We ran PBEsol+SOC on Fe2O5 (space group C2/m) (remark: not the ground state) and found that its N(E) within ~0.2 eV of EF is 0.843 states/eV per atom, its highest spin moment of any atom is 1.313 Bohr magnetons and its maximum absolute local orbital moment is 0.002 Bohr magnetons.